Computed values

Calculations on MnNi2Sn3O9 (No. 15) with PBE+U yield a magnetic moment per atom of 0.00 Bohr magnetons per atom.
With PBE+D3(BJ), we obtain for W3VS7Se (P3m1) (+1% biaxial strain in the (0001) plane) a magnetic moment per atom of 0.06 Bohr magnetons per atom.
With SCAN, we obtain for TiNbO4 (I-4m2) (+2.25% shear strain between [100] and [001]) a magnetic moment per atom of 0.12 Bohr magnetons per atom.
Calculations on Mn4HgPb (No. 187) with DFT-PBEsol yield a magnetic moment per atom of 0.03 Bohr magnetons per atom.
Calculations on TiZr2Se6 (No. 71) with DFT (r2SCAN) yield a magnetic moment per atom of 0.09 Bohr magnetons per atom.
Calculations on Ni5Ga4Ge (Cmcm) with DFT-PBE yield a magnetic moment per atom of 0.00 Bohr magnetons per atom.
Calculations on BaSrFeBiSe6 (No. 216) (P = 0.5 GPa) with DFT-PBE yield a magnetic moment per atom of 0.32 Bohr magnetons per atom.
With DFT-PBEsol, we obtain for ScAu2FeO4 (No. 12) a magnetic moment per atom of 0.00 Bohr magnetons per atom.
Calculations on FePtNi2 (No. 65) with revPBE yield a magnetic moment per atom of 1.13 Bohr magnetons per atom.
Calculations on Fe7Co3Pd3Ni (No. 99) with DFT-PBE yield a magnetic moment per atom of 1.89 Bohr magnetons per atom.
Calculations on NaLaFeTaO6 (No. 216) (P = 9 GPa) with DFT-PBEsol (remark: doubtful) yield a magnetic moment per atom of 0.10 Bohr magnetons per atom.
Calculations on iron antimonate (FeSbO4) (No. 22) with hybrid DFT (HSE06) yield a magnetic moment per atom of 0.00 Bohr magnetons per atom.
With PBE+U, we obtain for Gd3Pd4As2P2 (No. 47) a magnetic moment per atom of 1.97 Bohr magnetons per atom.
With LDA+U, we obtain for LaFe2TiO6 (P3m1) a magnetic moment per atom of 0.90 Bohr magnetons per atom.
Calculations on manganese titanate (MnTiO3) (No. 74) with DFT-PBEsol (remark: not the ground state) yield a magnetic moment per atom of 1.00 Bohr magnetons per atom.
With RPBE, we obtain for Pb2CoVO6 (No. 25) a magnetic moment per atom of 0.40 Bohr magnetons per atom.
Calculations on Y3Cr5GeO14 (P3) with DFT (r2SCAN) yield a magnetic moment per atom of 0.65 Bohr magnetons per atom.
With vdW-DF-cx, we obtain for ReWS3Se (No. 156) a magnetic moment per atom of 0.09 Bohr magnetons per atom.
With DFT-PBEsol, we obtain for HfVSe4 (No. 7) a magnetic moment per atom of 0.17 Bohr magnetons per atom.
With rev-vdW-DF2, we obtain for CaMnCo10 (P6/mmm) (on the lattice of CaTiCo10) a magnetic moment per atom of 1.65 Bohr magnetons per atom.
With DFT-PBE, we obtain for W3MnNi2C (No. 227) a magnetic moment per atom of 0.28 Bohr magnetons per atom.
Calculations on MgVPCl (No. 123) (biaxially strained by -2.25% in the (001) plane) with DFT-PBEsol yield a magnetic moment per atom of 0.00 Bohr magnetons per atom.
With PBE+U, we obtain for CsFeTa2O7 (No. 26) a magnetic moment per atom of 0.00 Bohr magnetons per atom.
Calculations on Mn3NiCu2Al6 (No. 10) (P = 6 GPa) with DFT-PBEsol yield a magnetic moment per atom of 0.50 Bohr magnetons per atom.